Computed values

DFT (r2SCAN) predicts that As4Be2SiSn in No. 82 has a calculated density of 4.69 g/cm^3, a formation energy ΔE_cp relative to the most competing phases of 14 meV per atom and a cohesive energy of 3.64 eV atom⁻¹.